{"formula": "ZnSnGe2Cl8", "sg": "P-1", "xc": "r²SCAN+rVV10", "electron mass within layers [m_e]": 1.3, "electron density of states mass [m_e]": 1.8, "effective density of conduction states at 300 K [per cm³]": 6e+19, "distance to the next conduction band [eV]": 0.26, "hole mass [m_e]": 2.7, "hole mass within layers [m_e]": 2.9}
{"formula": "triclinic C8H16N2O3", "sg": "P-1", "xc": "r²SCAN+rVV10", "volume [Å³ per atom]": 7.9}